Simulation summary

With r2SCAN, we obtain for a neutral Ba vacancy in Ba2OsH6 (Fm-3m) (36-atom cell) an average outward breathing displacement of the defect's nearest neighbours of 0.107 Å and a maximum host-atom displacement Δr_max of 0.136 Å.
Calculations on a neutral tin vacancy defect in SnCuSb2 (I-42d, No. 122) (32-atom cell) with PBEsol yield an average outward breathing displacement of the defect's nearest neighbours of -0.667 Å and a maximum host-atom displacement Δr_max of 0.725 Å.
Calculations on a neutral Nb vacancy in ZrTi3NbN5 (R3m) (40-atom cell) with r2SCAN yield an average outward breathing displacement of the defect's nearest neighbours of 0.025 Å and a maximum host-atom displacement Δr_max of 0.098 Å.
With r2SCAN, we obtain for a neutral iridium vacancy defect (next to 10 Ir and 2 Pt) in PtIr7 (Fm-3m, No. 225) (32-atom cell) an average outward breathing displacement of the defect's nearest neighbours of -0.019 Å and a maximum host-atom displacement Δr_max of 0.102 Å.
With r2SCAN, we obtain for a neutral Ge vacancy (site 2 of 2) in Si3CGe2 (C2221) (24-atom cell) an average outward breathing displacement of the defect's nearest neighbours of -0.221 Å and a maximum host-atom displacement Δr_max of 0.468 Å.
With r2SCAN, we obtain for a neutral La vacancy in MgLaPtGe2 (I-4m2) (25-atom cell) an average outward breathing displacement of the defect's nearest neighbours of -0.017 Å and a maximum host-atom displacement Δr_max of 0.207 Å.
Calculations on a neutral Mo vacancy in MoBr3 (Pmmn) (32-atom cell) with rVV10 yield an average outward breathing displacement of the defect's nearest neighbours of -0.046 Å and a maximum host-atom displacement Δr_max of 0.257 Å.
Calculations on a neutral selenium vacancy defect (site 2 of 4) in BaGe3Se4 (Pm, No. 6) (32-atom cell) with HSE06 yield an average outward breathing displacement of the defect's nearest neighbours of 0.707 Å and a maximum host-atom displacement Δr_max of 1.212 Å.
Calculations on a neutral potassium vacancy defect (9-fold site) in NbK7As4 (Pmn21, No. 31) (24-atom cell) with r2SCAN yield an average outward breathing displacement of the defect's nearest neighbours of -0.333 Å and a maximum host-atom displacement Δr_max of 2.379 Å.
With r2SCAN, we obtain for a neutral F vacancy (6-fold site) in Fr2ZnF5 (P4/mmm) (32-atom cell) an average outward breathing displacement of the defect's nearest neighbours of 0.155 Å and a maximum host-atom displacement Δr_max of 0.155 Å.
With r2SCAN, we obtain for a neutral Ca-on-Pt antisite (4-fold site) in Ca2Pt3CuAl4 (P-4m2) (30-atom cell) an average outward breathing displacement of the defect's nearest neighbours of 0.313 Å and a maximum host-atom displacement Δr_max of 0.359 Å.
With r2SCAN, we obtain for a neutral manganese-on-tellurium antisite in MnCuTe2 (P-4m2, No. 115) (32-atom cell) an average outward breathing displacement of the defect's nearest neighbours of -0.898 Å and a maximum host-atom displacement Δr_max of 1.282 Å.